DFT results

compound & space group & case & functional & remark & net magnetic moment μ [μB/atom] \\
\hline
Ni$_3$PtO$_6$ & #146 & +1% biaxial strain in the (0001) plane & r2SCAN & - & 0.0 \\
Ti$_3$V & #225 & - & WC & doubtful & 0.0 \\